Relaxed structures from a DFT study of interstitial Pd in MgZnO2 (Pmc21)

They can include metastable forms and reference structures, such as a clean host or a free molecule. Learned potentials proposed many of the starting structures, and made any amorphous part.

A periodic cell (Mg16O32PdZn16, charge +2), relaxed in r2SCAN with forces of up to 0.13 eV/Å left:
65
Lattice="-6.5291 5.614 5.1527 -6.5291 5.614 -5.1527 -6.5291 -5.614 5.1527" pbc="T T T"
Mg -6.561 4.637 -2.618
O -9.761 6.515 -1.98
O -8.162 3.735 -1.945
O -5 3.714 -1.925
Mg -3.256 0.946 -0.055
Mg -9.988 1.069 -0.093
Mg -6.339 1.067 -0.092
Zn -8.162 3.724 0.005
Zn -11.402 3.756 0.033
Zn -4.922 3.753 0.035
Mg -9.828 6.45 -0.006
Mg -13.062 6.695 0.036
Zn -11.436 9.369 0.003
O -13.07 4.758 0.437
O -8.164 1.611 0.508
O -11.541 1.932 0.62
O -4.784 1.928 0.62
O -11.367 7.497 0.567
O -13.081 10.318 0.569
O -9.771 4.618 0.658
O -6.552 4.616 0.66
O -6.181 -0.654 0.872
O -10.15 -0.647 0.877
Pd -8.167 -0.577 1.021
Zn -14.691 1.718 2.385
Mg -13.029 4.706 2.439
Mg -3.232 -0.978 2.535
Zn -11.389 7.509 2.536
Zn -11.465 1.9 2.594
Zn -8.162 1.874 2.589
Zn -4.857 1.899 2.594
Mg -9.8 4.644 2.622
Mg -6.523 4.643 2.625
Zn -14.691 7.477 2.621
O -8.162 -1.773 2.844
Mg -9.981 -0.852 2.862
Mg -6.344 -0.853 2.858
O -14.691 3.742 2.893
O -8.162 3.739 3.145
O -16.358 6.528 3.123
O -13.023 6.528 3.123
O -9.785 6.544 3.139
O -4.794 -1.9 3.226
O -13.09 0.903 3.172
O -9.817 1.047 3.248
O -6.506 1.046 3.245
O -11.487 3.793 3.179
O -4.835 3.791 3.179
Zn -14.682 3.174 4.629
Mg -6.538 -4.668 5.099
Mg -13.022 0.832 5.147
Zn -8.162 3.751 5.125
Zn -8.162 -1.844 5.181
Mg -9.79 1.08 5.192
Zn -11.415 3.755 5.155
O -8.162 -3.72 5.6
O -9.783 -0.857 5.59
O -14.689 1.713 5.717
O -11.485 1.883 5.72
O -9.772 4.705 5.722
O -8.161 1.914 5.801
Mg -9.823 -0.907 7.592
Zn -14.691 1.858 7.708
Zn -11.464 1.895 7.688
O -13.067 0.93 8.293

A periodic cell (Mg16O32PdZn16, charge +2, atomic moments summing to 1.9 μB), relaxed in r2SCAN with forces of up to 0.14 eV/Å left:
65
Lattice="-6.5291 5.614 5.1527 -6.5291 5.614 -5.1527 -6.5291 -5.614 5.1527" pbc="T T T"
Mg -6.572 4.62 -2.633
O -8.19 3.705 -2.041
O -4.922 3.834 -1.994
O -9.79 6.485 -1.977
Mg -9.793 0.842 -0.137
Zn -11.506 3.778 -0.106
Zn -8.077 3.78 -0.104
Mg -6.513 0.959 -0.031
Zn -4.902 3.762 -0.016
Mg -9.792 6.587 -0.012
Zn -11.422 9.346 -0.002
Mg -3.264 1.065 0.095
Mg -13 6.539 0.084
O -11.402 1.833 0.587
O -8.184 1.834 0.591
O -4.939 1.894 0.619
O -13.046 4.674 0.633
O -6.538 4.673 0.634
O -11.398 7.48 0.621
O -13.072 10.315 0.552
O -9.794 4.705 0.673
Pd -9.792 2.788 1.736
Mg -6.482 -0.994 2.52
Mg -3.262 -0.969 2.508
Zn -14.686 7.44 2.519
Mg -9.792 -0.953 2.552
Zn -14.739 1.885 2.588
Zn -4.842 1.886 2.588
Mg -13.057 4.647 2.585
Mg -6.525 4.647 2.587
Zn -11.448 7.574 2.592
Zn -11.681 1.727 2.789
Zn -7.902 1.722 2.783
Mg -9.792 4.976 2.784
O -4.863 -1.909 3.109
O -9.79 0.964 3.139
O -11.362 3.732 3.109
O -8.218 3.733 3.109
O -16.32 6.492 3.078
O -8.132 -1.779 3.157
O -14.682 3.75 3.17
O -4.898 3.751 3.169
O -13.044 6.532 3.153
O -13.216 0.812 3.266
O -6.365 0.814 3.266
O -9.79 6.772 3.297
Mg -6.54 -4.654 5.122
Zn -8.152 -1.853 5.136
Mg -13.111 0.925 5.237
Mg -9.79 0.947 5.157
Zn -14.691 3.731 5.152
Zn -11.417 3.746 5.158
Zn -8.166 3.744 5.155
O -9.791 -0.921 5.714
O -11.442 1.854 5.664
O -8.139 1.854 5.667
O -16.321 4.673 5.745
O -13.042 4.702 5.706
O -9.791 4.743 5.667
O -8.117 -3.721 5.771
O -14.714 1.865 5.773
Mg -9.79 -1.004 7.677
Zn -11.425 1.826 7.671
Zn -14.663 1.959 7.744
O -13.067 0.918 8.305

A periodic cell (Mg16O32PdZn16, charge +4), relaxed in r2SCAN with forces of up to 0.18 eV/Å left:
65
Lattice="-6.5291 5.614 5.1527 -6.5291 5.614 -5.1527 -6.5291 -5.614 5.1527" pbc="T T T"
Mg -9.74 4.668 -2.526
Mg -6.593 4.672 -2.541
O -9.827 6.542 -1.98
O -5.114 3.625 -1.921
O -8.167 3.681 -1.939
Mg -9.886 0.972 -0.235
Mg -6.475 0.987 -0.215
Mg -3.289 1.019 0.003
Mg -9.788 6.57 -0.019
Zn -11.542 9.343 -0.033
Zn -11.325 3.704 0.054
Zn -8.184 3.733 0.057
Zn -5.068 3.682 0.059
Mg -13.04 6.537 0.074
O -8.189 1.688 0.531
O -13.028 4.647 0.484
O -11.422 7.504 0.517
O -11.398 1.837 0.579
O -4.954 1.83 0.606
O -9.768 4.714 0.633
O -6.594 4.717 0.643
O -13.011 10.387 0.647
O -6.73 -0.78 0.746
O -9.662 -0.789 0.768
Pd -8.196 0.113 1.832
Zn -11.453 1.876 2.521
Mg -13.066 4.582 2.474
Zn -11.46 7.449 2.497
Zn -14.694 7.484 2.496
Zn -14.705 1.837 2.554
Zn -4.895 1.877 2.553
Mg -9.825 4.779 2.583
Mg -6.523 4.78 2.595
Mg -6.264 -1.1 2.75
O -8.154 -1.635 3.037
Mg -10.05 -1.095 2.953
O -16.313 6.452 2.961
O -13.089 6.462 2.997
O -9.683 0.893 3.117
O -6.668 0.875 3.102
O -14.715 3.741 3.091
O -4.712 -1.978 3.229
O -13.047 0.932 3.168
O -11.42 3.758 3.163
O -4.917 3.768 3.165
O -9.812 6.653 3.182
Zn -8.167 2.196 3.32
O -8.176 4.025 3.281
Zn -14.738 3.658 5.014
Mg -6.536 -4.593 5.149
Mg -13.092 0.959 5.131
Zn -11.29 3.706 5.095
Zn -8.144 -1.877 5.157
Mg -9.826 0.943 5.25
Zn -8.168 3.975 5.295
O -9.853 -0.979 5.536
O -8.164 1.949 5.542
O -8.177 -3.716 5.718
O -14.706 1.888 5.724
O -11.458 1.889 5.679
O -9.86 4.768 5.812
Mg -9.815 -1.042 7.567
Zn -11.422 1.839 7.662
Zn -14.711 1.881 7.675
O -13.073 1.044 8.33

A periodic cell (Mg16O32PdZn16), relaxed in r2SCAN with forces of up to 0.29 eV/Å left:
65
Lattice="-6.5291 5.614 5.1527 -6.5291 5.614 -5.1527 -6.5291 -5.614 5.1527" pbc="T T T"
Mg -6.436 4.717 -2.628
Mg -9.794 4.649 -2.418
O -9.775 6.672 -2.283
O -8.048 3.696 -2.23
O -4.865 3.757 -2.035
O -9.836 4.761 -0.359
Zn -7.855 3.582 -0.3
Mg -9.773 6.677 -0.229
Mg -6.46 0.897 -0.054
Zn -11.46 3.699 -0.118
Zn -4.809 3.744 -0.062
Mg -9.771 0.959 -0.001
Mg -13.009 6.551 0.02
Zn -11.41 9.374 -0.018
Mg -3.228 1.109 0.445
O -8.081 1.784 0.505
O -6.436 4.662 0.538
O -11.413 1.86 0.568
O -4.969 1.92 0.623
O -13.01 4.677 0.589
O -11.371 7.484 0.563
O -13.015 10.342 0.578
Pd -9.239 4.285 1.523
Mg -9.777 -0.953 2.543
Zn -8.186 1.894 2.519
Mg -6.609 4.649 2.531
Mg -6.592 -0.93 2.602
Zn -5.008 1.945 2.581
Zn -14.541 1.957 2.602
Zn -11.364 1.966 2.57
Mg -13.013 4.637 2.564
Zn -14.66 7.367 2.552
Zn -11.338 7.472 2.572
O -4.981 -1.929 2.983
O -8.184 -1.888 3.144
O -9.78 0.915 3.141
O -12.986 6.509 3.133
O -12.997 0.934 3.193
O -6.563 0.941 3.209
O -14.683 3.812 3.179
O -4.942 3.806 3.159
O -16.308 6.516 3.188
O -8.219 3.754 3.338
O -11.536 3.719 3.435
O -9.814 6.7 3.546
Mg -9.937 4.782 3.714
Mg -6.507 -4.654 5.103
Zn -8.123 -1.864 5.114
Mg -9.771 0.915 5.109
Mg -13.06 0.923 5.157
Zn -14.696 3.762 5.158
Zn -8.078 3.681 5.406
Zn -11.569 3.619 5.461
O -9.74 -0.938 5.749
O -8.141 1.785 5.73
O -14.699 1.866 5.712
O -16.326 4.704 5.738
O -9.809 4.696 5.734
O -8.025 -3.688 5.791
O -11.402 1.738 5.77
O -13.112 4.716 5.811
Mg -9.805 -0.961 7.716
Zn -14.778 1.801 7.733
Zn -11.441 1.773 7.747
O -13.105 0.891 8.299

A periodic cell (Mg16O32PdZn16, charge +1, atomic moments summing to 0.9 μB), relaxed in r2SCAN with forces of up to 0.14 eV/Å left:
65
Lattice="-6.5291 5.614 5.1527 -6.5291 5.614 -5.1527 -6.5291 -5.614 5.1527" pbc="T T T"
Mg -6.535 4.49 -2.681
Mg -9.797 4.521 -2.561
O -9.857 6.454 -2.202
O -4.884 3.721 -1.989
O -8.147 3.71 -1.941
Mg -9.82 6.518 -0.193
Mg -9.777 0.938 -0.041
Mg -6.569 0.942 -0.014
Zn -11.409 3.74 -0.019
Zn -8.153 3.743 0.05
Zn -4.911 3.716 0.001
Mg -13.026 6.574 0.018
Zn -11.371 9.322 -0.006
Mg -3.414 0.825 0.339
Mg -13.028 0.889 0.296
O -11.365 1.874 0.539
O -13.052 10.17 0.541
O -8.178 1.854 0.592
O -5.005 1.883 0.631
O -12.987 4.717 0.633
O -9.787 4.727 0.59
O -6.529 4.77 0.597
O -11.352 7.44 0.591
Zn -11.309 1.92 2.48
Mg -6.55 -0.987 2.576
Mg -9.804 -0.948 2.567
Zn -8.174 1.832 2.573
Zn -14.719 1.878 2.632
Zn -4.997 1.861 2.595
Mg -6.515 4.619 2.642
Mg -13.009 4.677 2.586
Mg -9.79 4.685 2.582
Zn -11.424 7.441 2.583
Zn -14.698 7.452 2.575
O -13.004 0.836 2.747
O -14.688 3.798 3.014
O -8.175 3.722 3.121
O -4.933 -1.913 3.156
O -9.809 0.904 3.199
O -6.564 0.879 3.209
O -11.412 3.73 3.165
O -4.882 3.717 3.173
O -16.337 6.524 3.151
O -13.069 6.533 3.178
O -8.189 -1.772 3.307
O -9.964 6.438 3.455
Zn -8.499 -3.608 3.652
Mg -12.87 0.837 4.682
O -14.627 1.817 4.958
Zn -14.672 3.784 5.031
Zn -11.447 3.69 5.147
Zn -8.176 3.679 5.096
Mg -9.783 0.957 5.165
Zn -8.15 -1.697 5.368
O -8.236 -3.738 5.668
O -11.474 1.795 5.694
O -8.146 1.818 5.748
O -16.276 4.674 5.742
O -13.069 4.672 5.743
O -9.862 -0.902 5.765
O -9.798 4.535 5.799
Pd -13.961 1.379 6.813
Mg -9.833 -0.948 7.716
Zn -11.45 1.826 7.749
O -13.034 0.85 8.585

A periodic cell (Mg16O32PdZn16, charge +3, atomic moments summing to 1 μB), relaxed in r2SCAN:
65
Lattice="-6.5291 5.614 5.1527 -6.5291 5.614 -5.1527 -6.5291 -5.614 5.1527" pbc="T T T"
Mg -6.53 4.564 -2.671
O -9.775 6.463 -2.146
O -8.165 3.728 -2.036
O -4.889 3.752 -1.971
Mg -9.891 6.546 -0.204
Zn -8.206 3.667 -0.104
Mg -9.763 0.944 -0.015
Mg -6.546 0.942 -0.025
Mg -3.292 0.91 0.029
Zn -11.493 3.724 -0.046
Zn -4.833 3.722 -0.017
Mg -13.056 6.601 0.005
Zn -11.326 9.301 0.051
Mg -12.988 0.91 0.153
O -4.91 1.869 0.524
O -13.03 10.227 0.499
O -11.373 1.883 0.566
O -8.149 1.875 0.583
O -13.029 4.732 0.644
O -9.812 4.704 0.632
O -11.399 7.438 0.595
O -6.658 4.812 0.721
Pd -8.166 5.757 1.792
Mg -3.271 -1.031 2.479
Zn -11.411 1.832 2.53
Zn -4.878 1.826 2.507
Zn -14.698 1.86 2.501
Zn -8.146 1.889 2.538
Zn -14.669 7.45 2.546
Zn -11.418 7.485 2.547
Mg -9.809 -0.879 2.591
Mg -6.522 -0.865 2.584
Mg -16.27 4.659 2.618
Mg -13.114 4.651 2.611
Mg -10.067 4.504 2.665
Mg -6.278 4.567 2.805
O -13.065 0.847 2.978
O -8.172 3.97 3.024
O -4.919 -1.855 3.145
O -9.681 6.489 3.097
O -9.77 1.001 3.191
O -6.525 1.009 3.183
O -11.603 3.637 3.242
O -4.727 3.635 3.221
O -14.693 3.678 3.201
O -16.303 6.532 3.173
O -13.023 6.529 3.165
Zn -8.022 -3.502 3.333
O -8.165 -1.666 3.264
Mg -12.98 0.981 4.93
Zn -8.175 3.745 5.123
Mg -9.798 0.998 5.165
Zn -14.698 3.701 5.205
Zn -11.523 3.707 5.218
Zn -8.175 -1.697 5.284
O -8.158 -3.712 5.559
O -14.702 1.695 5.613
O -9.825 4.644 5.65
O -11.458 1.832 5.749
O -8.16 1.894 5.708
O -9.855 -0.871 5.803
O -16.289 4.694 5.786
O -13.109 4.699 5.78
Zn -11.389 1.871 7.714
O -13.011 0.896 8.42

A periodic cell (Mg16O32PdZn16, charge +4), relaxed in r2SCAN with forces of up to 0.20 eV/Å left:
65
Lattice="-6.5291 5.614 5.1527 -6.5291 5.614 -5.1527 -6.5291 -5.614 5.1527" pbc="T T T"
O -6.322 4.762 -4.372
Mg -6.792 4.502 -2.342
O -4.894 3.919 -2.071
O -9.767 6.532 -1.952
O -8.374 3.655 -1.905
Mg -9.703 0.99 -0.174
Zn -11.384 9.247 -0.194
Mg -6.524 1.032 0.011
Mg -3.244 1.023 0.008
Zn -11.408 3.921 -0.019
Mg -13.052 6.59 0.007
Mg -9.772 6.587 0.012
Zn -8.269 3.732 0.072
Zn -4.964 3.73 0.096
O -6.574 4.713 0.477
O -8.181 1.867 0.606
O -4.88 1.894 0.592
O -11.413 7.492 0.56
O -11.387 1.684 0.718
O -12.994 4.744 0.721
O -9.816 4.734 0.685
Pd -11.345 -0.019 1.872
Mg -6.536 4.641 2.48
Zn -14.728 7.463 2.531
Zn -11.394 7.506 2.516
Mg -6.495 -0.931 2.566
Mg -3.328 -0.936 2.581
Zn -4.895 1.819 2.581
Zn -14.726 1.897 2.6
Zn -8.137 1.875 2.551
Mg -9.742 4.817 2.637
Zn -11.45 2.314 2.694
Mg -13.081 4.826 2.678
O -4.883 3.748 3.032
O -16.339 6.466 3.042
O -12.87 0.864 3.078
O -9.918 0.887 3.116
O -4.908 -1.888 3.215
O -6.55 0.924 3.195
O -14.689 3.784 3.186
O -8.155 3.765 3.173
O -13.048 6.708 3.194
O -9.756 6.692 3.193
O -7.937 -1.967 3.284
O -11.406 4.036 3.285
Mg -9.565 -1.087 3.361
Mg -6.574 -4.654 5.055
Mg -13.027 0.994 5.139
Zn -8.277 3.725 5.111
Mg -9.823 1.038 5.209
Zn -14.652 3.768 5.178
Zn -7.926 -1.952 5.272
Zn -11.437 3.857 5.26
O -9.738 -0.94 5.483
O -14.664 1.902 5.682
O -11.44 1.947 5.706
O -8.158 1.9 5.699
O -8.114 -3.785 5.81
O -16.463 4.783 5.828
O -13.101 4.774 5.759
O -9.753 4.763 5.774
Mg -9.772 -0.996 7.566
Zn -14.614 1.866 7.667
Zn -11.441 1.873 7.705
O -13.03 0.862 8.284

A periodic cell (Mg16O32PdZn16, charge +3, atomic moments summing to 1 μB), relaxed in r2SCAN with forces of up to 0.13 eV/Å left:
65
Lattice="-6.5291 5.614 5.1527 -6.5291 5.614 -5.1527 -6.5291 -5.614 5.1527" pbc="T T T"
Mg -6.512 4.554 -2.407
O -8.18 3.68 -2.006
O -4.832 3.711 -1.988
O -9.814 6.511 -2.043
Mg -9.794 6.572 -0.056
Mg -9.759 0.946 0.017
Mg -6.578 0.961 0.029
Zn -11.361 3.737 -0.047
Zn -8.187 3.737 -0.015
Zn -4.876 3.761 -0.022
Zn -11.364 9.349 0.012
Mg -3.504 1.123 0.111
Mg -13.005 6.439 0.059
O -6.524 4.745 0.427
O -13.01 4.573 0.632
O -9.768 4.73 0.583
O -11.414 7.457 0.592
O -11.252 1.942 0.711
O -8.167 1.897 0.666
O -5.062 1.953 0.693
O -13.036 10.253 0.705
Mg -12.856 1.002 0.882
Mg -6.422 4.607 2.375
Mg -3.225 -0.975 2.544
Mg -9.826 4.685 2.515
Mg -6.497 -0.953 2.592
Mg -9.758 -0.947 2.595
Zn -8.123 1.805 2.615
Mg -16.304 4.617 2.609
Mg -13.026 4.63 2.6
Zn -11.46 7.481 2.55
Zn -14.758 1.894 2.686
Zn -4.955 1.884 2.668
Zn -11.192 1.971 2.705
Zn -14.701 7.383 2.684
O -13 0.944 2.961
O -4.859 -1.886 3.117
O -8.128 -1.866 3.158
O -14.659 3.737 3.171
O -11.375 3.8 3.244
O -4.894 3.759 3.197
O -16.367 6.486 3.206
O -13.025 6.501 3.217
O -9.765 6.563 3.235
O -9.716 0.902 3.295
O -6.535 0.902 3.257
O -8.092 3.894 3.254
Pd -8.027 5.653 4.395
Mg -13.03 1.01 5.027
Zn -8.109 -1.892 5.121
Zn -11.404 3.743 5.196
Zn -14.655 3.799 5.164
Mg -9.798 0.842 5.257
Zn -8.024 3.398 5.356
O -14.677 1.876 5.615
O -9.585 4.781 5.645
O -8.141 -3.89 5.661
O -9.755 -1.042 5.792
O -11.415 1.855 5.77
O -16.293 4.702 5.781
O -13.002 4.709 5.779
O -8.131 1.635 5.853
Zn -14.721 1.983 7.552
Zn -11.44 1.84 7.779
O -13.185 0.842 8.265

A periodic cell (Mg16O32PdZn16, charge +2, atomic moments summing to 1.9 μB), relaxed in r2SCAN with forces of up to 0.12 eV/Å left:
65
Lattice="-6.5291 5.614 5.1527 -6.5291 5.614 -5.1527 -6.5291 -5.614 5.1527" pbc="T T T"
Mg -6.562 4.667 -2.569
O -9.856 6.499 -2.352
O -8.199 3.775 -1.993
O -4.91 3.802 -2.005
Pd -11.173 5.748 -0.84
Mg -6.58 0.982 -0.054
Mg -3.272 1.017 -0.088
Mg -9.787 0.905 0.021
Zn -8.194 3.783 -0.016
Zn -4.92 3.843 -0.022
Zn -11.423 9.372 -0.027
Mg -13.077 0.886 0.052
Zn -11.488 3.516 0.158
O -4.935 1.916 0.409
O -8.187 1.889 0.578
O -6.569 4.73 0.593
O -13.018 4.75 0.564
O -11.457 7.46 0.606
O -13.074 10.249 0.618
O -11.432 1.725 0.654
O -9.845 4.715 0.68
Mg -9.673 6.688 0.957
Mg -3.211 -1.029 2.305
Zn -4.923 2.011 2.36
Mg -6.561 -0.92 2.525
Zn -8.184 1.875 2.545
Mg -9.796 -0.939 2.57
Zn -11.446 1.805 2.642
Zn -14.706 1.877 2.554
Mg -13.091 4.654 2.558
Mg -6.53 4.686 2.556
Zn -14.766 7.508 2.629
Mg -9.823 4.58 2.736
Zn -11.552 7.557 2.701
O -9.776 6.585 2.995
O -14.712 3.745 3.137
O -11.494 3.709 3.127
O -8.132 3.735 3.125
O -4.91 3.768 3.148
O -13.12 6.527 3.128
O -8.153 -1.772 3.213
O -4.867 -1.801 3.163
O -13.108 0.918 3.18
O -9.775 0.924 3.196
O -6.476 0.962 3.22
O -16.353 6.536 3.217
Mg -13.082 0.98 5.144
Zn -11.512 3.744 5.115
Zn -14.687 3.763 5.118
Zn -8.151 3.756 5.092
Zn -8.193 -1.823 5.186
Mg -9.857 0.98 5.161
Mg -6.724 1.074 5.263
O -9.826 4.717 5.504
O -8.158 -3.725 5.686
O -13.078 4.752 5.734
O -9.81 -0.881 5.773
O -11.465 1.895 5.762
O -8.302 1.941 5.801
O -16.323 4.654 5.758
O -14.573 1.966 5.874
Mg -9.807 -0.934 7.739
Zn -11.415 1.86 7.732
Zn -14.495 1.999 7.886
O -13.005 0.911 8.4

A periodic cell (Mg16O32PdZn16, charge +2, atomic moments summing to 1.9 μB), relaxed in r2SCAN with forces of up to 0.12 eV/Å left:
65
Lattice="-6.5291 5.614 5.1527 -6.5291 5.614 -5.1527 -6.5291 -5.614 5.1527" pbc="T T T"
Mg -6.524 4.68 -2.604
O -8.173 3.817 -1.998
O -4.88 3.812 -2.006
O -9.933 6.453 -1.921
Zn -11.32 3.797 -0.199
Mg -9.81 0.957 -0.052
Mg -3.261 0.96 -0.022
Zn -8.178 3.737 -0.022
Zn -4.881 3.733 -0.034
Mg -9.856 6.541 0.049
Zn -11.437 9.341 0.011
Mg -6.541 1.042 0.069
O -11.506 1.87 0.271
O -8.219 1.871 0.604
O -4.863 1.867 0.609
O -6.527 4.632 0.561
O -13.031 4.652 0.648
O -9.807 4.676 0.61
O -11.45 7.471 0.616
O -13.063 10.301 0.579
Pd -12.877 2.667 1.708
Mg -9.775 -0.96 2.531
Mg -6.56 -0.955 2.519
Mg -3.268 -0.969 2.509
Mg -6.535 4.562 2.511
Zn -8.162 1.864 2.578
Zn -4.962 1.874 2.578
Mg -16.319 4.609 2.606
Mg -9.796 4.644 2.572
Zn -14.688 7.56 2.601
Zn -11.414 7.551 2.588
Mg -13.071 4.907 2.722
Zn -14.92 1.766 2.769
O -4.915 -1.88 3.002
O -8.157 -1.898 3.125
O -14.615 3.71 3.115
O -16.308 6.517 3.099
O -13.081 0.949 3.224
O -6.55 0.884 3.174
O -8.179 3.731 3.163
O -4.898 3.733 3.181
O -11.476 3.756 3.163
O -9.812 6.525 3.165
O -9.665 0.826 3.318
O -13.055 6.703 3.271
Zn -11.254 1.786 3.373
Mg -6.558 -4.797 4.9
Zn -8.211 -1.869 5.072
Mg -6.512 0.945 5.136
Zn -8.142 3.702 5.141
Zn -14.7 3.751 5.15
Zn -11.431 3.829 5.246
Mg -13.117 0.901 5.271
Mg -9.68 0.866 5.319
O -11.397 1.848 5.577
O -8.092 -3.795 5.74
O -14.745 1.868 5.673
O -16.321 4.705 5.711
O -13.086 4.737 5.695
O -9.766 4.702 5.705
O -9.774 -1.001 5.807
O -8.102 1.85 5.786
Zn -11.419 1.835 7.685
Zn -14.747 1.855 7.663
O -13.082 0.867 8.1

A periodic cell (Mg16O32PdZn16, charge +2), relaxed in r2SCAN with forces of up to 0.20 eV/Å left:
65
Lattice="-6.5291 5.614 5.1527 -6.5291 5.614 -5.1527 -6.5291 -5.614 5.1527" pbc="T T T"
Mg -6.531 4.606 -2.597
O -8.207 3.786 -2.019
O -4.855 3.786 -2.02
O -9.885 6.467 -1.891
Zn -11.435 3.857 -0.125
Mg -9.861 0.994 -0.012
Mg -3.2 0.996 -0.01
Zn -8.186 3.742 -0.042
Zn -4.875 3.743 -0.043
Zn -11.408 9.365 0.024
Mg -6.531 1.041 0.069
Mg -9.909 6.516 0.1
O -11.606 1.903 0.446
O -13.058 4.893 0.483
O -8.237 1.866 0.57
O -4.826 1.866 0.569
O -9.824 4.652 0.623
O -11.455 7.516 0.637
O -13.059 10.33 0.562
O -6.531 4.505 0.664
Pd -13.066 2.636 1.705
Mg -9.77 -0.957 2.516
Mg -3.291 -0.955 2.515
Mg -6.529 -0.913 2.533
Zn -8.193 1.887 2.528
Zn -4.865 1.887 2.528
Mg -13.061 4.961 2.496
Mg -6.531 4.486 2.583
Mg -16.285 4.585 2.574
Mg -9.834 4.586 2.576
Zn -14.713 7.526 2.613
Zn -11.406 7.527 2.614
O -14.525 3.643 3.009
O -11.596 3.643 3.009
O -8.142 -1.879 3.064
O -4.916 -1.88 3.068
O -6.529 0.971 3.075
O -8.211 3.725 3.203
O -4.85 3.725 3.202
O -16.327 6.489 3.153
O -9.792 6.489 3.152
O -9.701 0.852 3.26
Zn -14.705 1.624 3.297
Zn -11.41 1.625 3.285
O -13.059 6.678 3.266
O -13.056 0.669 3.551
Mg -6.53 -4.79 4.821
Zn -8.154 -1.755 5.025
Mg -6.53 1.116 5.034
Zn -14.662 3.801 5.163
Zn -11.459 3.8 5.16
Zn -8.182 3.752 5.179
Mg -9.681 0.904 5.252
Mg -13.056 0.811 5.539
O -7.984 -3.709 5.591
O -14.745 1.869 5.608
O -11.372 1.87 5.612
O -16.298 4.725 5.693
O -13.06 4.737 5.706
O -9.823 4.726 5.692
O -9.765 -0.961 5.773
O -8.134 1.902 5.789
Zn -14.762 1.874 7.658
Zn -11.356 1.875 7.658
O -13.059 0.859 7.993

A periodic cell (Mg16O32PdZn16, charge +1, atomic moments summing to 0.9 μB), relaxed in r2SCAN with forces of up to 0.29 eV/Å left:
65
Lattice="-6.5291 5.614 5.1527 -6.5291 5.614 -5.1527 -6.5291 -5.614 5.1527" pbc="T T T"
Mg -6.531 4.628 -2.519
O -8.236 3.697 -2.175
O -4.824 3.702 -2.166
O -9.804 6.534 -1.964
O -6.54 4.808 -0.32
Zn -8.212 3.712 -0.168
Zn -4.864 3.725 -0.155
Mg -9.763 0.977 -0.065
Mg -3.3 0.985 -0.054
Mg -6.53 0.986 0.004
Zn -11.418 3.787 -0.046
Mg -9.74 6.545 0
Zn -11.229 9.254 0.232
Mg -13.064 1.038 0.393
O -11.339 1.921 0.519
O -13.046 10.234 0.547
O -8.153 1.911 0.572
O -4.913 1.918 0.576
O -13.056 4.685 0.585
O -9.745 4.674 0.581
O -11.399 7.378 0.593
Pd -6.614 5.555 1.57
Mg -6.528 -0.937 2.549
Zn -14.851 1.955 2.48
Zn -11.264 1.963 2.464
Mg -9.743 -0.915 2.57
Mg -3.322 -0.929 2.565
Zn -8.14 1.894 2.568
Zn -4.91 1.887 2.571
Mg -9.729 4.647 2.563
Mg -13.052 4.659 2.551
Zn -14.695 7.4 2.561
Zn -11.429 7.403 2.569
O -13.056 1.035 2.685
O -8.14 -1.851 3.136
O -4.924 -1.87 3.127
O -16.36 6.514 3.128
O -9.766 6.517 3.139
O -9.781 0.934 3.185
O -6.527 0.926 3.155
O -14.697 3.778 3.154
O -11.407 3.781 3.151
O -13.061 6.514 3.195
O -8.198 3.7 3.33
O -4.828 3.689 3.339
Mg -6.506 4.526 3.73
Mg -13.032 1.247 4.626
Zn -8.173 -1.818 5.118
Mg -6.523 0.933 5.122
Zn -14.662 3.796 5.134
Zn -11.438 3.808 5.134
Mg -9.834 0.939 5.15
Zn -8.332 3.651 5.377
O -8.255 -3.683 5.684
O -9.848 -0.932 5.733
O -8.174 1.77 5.738
O -14.613 1.876 5.673
O -11.475 1.896 5.667
O -13.054 4.734 5.741
O -16.244 4.758 5.771
O -9.852 4.763 5.766
Mg -9.843 -0.97 7.713
Zn -11.452 1.869 7.726
Zn -14.697 1.897 7.755
O -13.073 0.919 8.586

A periodic cell (Mg16O32PdZn16, charge +1, atomic moments summing to 0.9 μB), relaxed in r2SCAN with forces of up to 0.16 eV/Å left:
65
Lattice="-6.5291 5.614 5.1527 -6.5291 5.614 -5.1527 -6.5291 -5.614 5.1527" pbc="T T T"
Mg -6.53 4.671 -2.595
Mg -9.818 4.65 -2.549
O -8.16 3.741 -2.061
O -4.919 3.79 -1.96
O -9.661 6.506 -1.962
Mg -9.876 0.874 -0.172
Zn -8.176 3.836 -0.092
Mg -6.561 0.973 -0.027
Mg -3.262 0.967 0.024
Zn -11.441 3.714 -0.016
Zn -4.912 3.76 0.01
Mg -9.78 6.587 -0.007
Zn -11.451 9.331 -0.002
Mg -12.905 6.408 0.34
O -8.266 1.888 0.374
O -11.397 1.83 0.595
O -4.923 1.858 0.584
O -9.82 4.698 0.602
O -6.554 4.705 0.582
O -13.067 10.322 0.586
O -11.346 7.509 0.704
O -13.059 4.538 0.752
Zn -8.922 2.08 2.123
Zn -4.701 1.802 2.528
Mg -6.553 4.731 2.533
Mg -9.818 -0.958 2.565
Mg -6.481 -1.018 2.597
Zn -14.655 1.894 2.552
Zn -11.571 1.894 2.575
Mg -9.905 4.791 2.569
Zn -14.704 7.475 2.578
Mg -13.095 4.598 2.695
Zn -11.405 7.541 2.665
O -16.329 6.48 3.049
O -4.925 3.727 3.127
O -8.287 3.885 3.136
O -13.059 6.519 3.128
O -4.864 -1.961 3.167
O -8.164 -1.825 3.158
O -13.095 0.902 3.188
O -9.933 0.911 3.179
O -14.735 3.733 3.225
O -11.424 3.748 3.2
O -9.791 6.595 3.231
O -5.953 0.583 3.545
Pd -7.025 2.263 3.506
Mg -6.532 -4.646 5.144
Zn -8.159 -1.871 5.139
Mg -9.785 0.943 5.147
Mg -13.067 0.967 5.142
Zn -14.714 3.737 5.209
Zn -11.445 3.748 5.187
Zn -8.212 3.806 5.273
O -8.159 -3.75 5.732
O -9.794 -0.935 5.724
O -8.102 1.827 5.687
O -11.425 1.858 5.701
O -16.352 4.698 5.746
O -14.68 1.859 5.771
O -13.076 4.732 5.773
O -9.836 4.715 5.788
Mg -9.796 -1.009 7.676
Zn -11.44 1.832 7.667
Zn -14.693 1.897 7.744
O -13.061 0.939 8.336
